Computed values

According to rev-vdW-DF2, the reaction CH2ICO* + O* → CHICO* + OH* on the Ru(0001) surface (remark: the barrier may be too low, as DFT didn't follow the whole path; a reactant or product has no intact minimum) has a C-H separation at the saddle point for the dissociating bond of 1.60 angstrom, a H-O bond length in the transition state (forming bond) of 1.10 angstrom, an imaginary frequency of the transition state (magnitude, rigid slab) of 467 cm-1 and a Q_ads^TS (Bader, net) of -1.17 e.